Simulation summary

HSE06 ΔSCF on r2SCAN+rVV10 geometries gives a surface Hf atom (bonded to 6 O and H; 1.2 Å below the adsorbate-free surface's top heavy atom) beside intact adsorbed SiH4 on bare (001) surface of monoclinic HfO2 (at a coverage of 0.95/nm²) (remark: its lab check passed, but had no case like this; the surface is metastable, as it has a lower form; its calibration, in a metal, may not carry over; at best metastable, as a reacted form is lower; a bond of the surface opens; less sure for a transition metal in a compound) a Hf 4f7/2 core ionization energy (relative to the vacuum level of the surface with no adsorbate, calibrated using one experimental peak) of 22.17 eV.